Computed values

[HSEsol] YAl3Hf2N4 (Cm, no. 8): calculated energy band gap = 0.00 eV
[DFT-r2SCAN] Y3NiIn2Al3 (P-62m): phonon resistivity ρ_ph perpendicular to c at T = 300 K = 22.40 μΩ·cm, phonon contribution to the c-axis resistivity at 300 K = 57.08 μΩ·cm, EPC constant λ = 0.185, conduction-electron mean free path at 300 K = 11.79 nm
[MACE-MPA-0 (machine-learned potential)] ScHfRuCu (F-43m, no. 216): bulk modulus B = 133 GPa
[DFT-PBEsol] ZnTaVO6 (P1, no. 1): average bond length from Ta to its 2 closest atoms = 1.805 angstrom
[r²SCAN+rVV10] Ti3Ni2Zn3 (P-62m, no. 189), using the Ti3Ni2Au3 cell parameters: DOS near E_F (about ±0.2 eV) = 0.779 states/eV per atom
[DFT-HSE06] RbIO3 (R3m, no. 160): lattice parameter along the a axis = 6.450 angstrom, unit-cell parameter c = 8.024 angstrom, crystal density = 4.487 g/cm3, mean nearest-neighbour distance = 2.061 angstrom [lab value: a = 4.52 Å (perovskite, pseudocubic one-formula cell), density 4.471 g/cm³ (305 K)]
[PET-OMat-S (machine-learned potential)] Sr2AuP (R-3m): lowest optical-branch frequency at the BZ center (negative for an imaginary mode) = 59.66 1/cm, average κ_L at 300 K = 1.134 W m-1 K-1, lattice thermal conductivity perpendicular to the c axis at 300 K = 1.214 W m-1 K-1, lattice thermal conductivity parallel to c (300 K) = 0.972 W m-1 K-1, lattice thermal conductivity (κ_xx + κ_yy + κ_zz)/3 at 300 K with one isotope per element = 1.134 W m-1 K-1
[PET-OMat-S (machine-learned potential)] α-YAl3: average volume per atom = 19.7 Å³ per atom
[r²SCAN+D3(BJ)] Zn2SnSiN4 (I-4), +2% biaxial strain in the (001) plane, other dimensions held: strain energy per atom = 11.06 meV/atom, mean in-plane stress σ_∥ (positive = tensile) = 7.288 GPa
[TM] CdHg3S4 (P-43m, no. 215), using the MgHg3S4 cell parameters (remark: doubtful: the gap is so narrow that the bands may be crossed or inverted): calculated energy band gap = 0.07 eV
[BLYP] Ag4TiTe4 (I-42m, no. 121): calculated energy band gap = 0.90 eV
[HISS] PbSn4SeTe4 (I4mm, no. 107): average volume per atom = 32.0 Å³ per atom